DFT results

Calculations on AlB2-type YB2 (space group P6/mmm, no. 191) with r2SCAN yield a bulk modulus of 167 GPa.

Calculations on ordered Sn0.375Si0.625 (space group P-43m, no. 215) with PET-OMat-S (machine-learned potential) yield a bulk modulus of 61 GPa.

Calculations on TiMoN2 (space group P-6m2) with PBE yield a bulk modulus of 301 GPa.

With PBEsol, we obtain for PbCdTe2 (lead cadmium telluride) (space group R-3m, no. 166) a bulk modulus of 50 GPa.